Computed values

| formula | space group | method | average QTAIM charge of La [e] | average QTAIM charge of Mg [e] | average QTAIM charge of Pd [e] | average QTAIM charge of Cu [e] |
|---|---|---|---|---|---|---|
| Cu1 La1 Mg1 Pd1 | R3m | r²SCAN | 1.42 | 1.44 | -1.76 | -1.10 |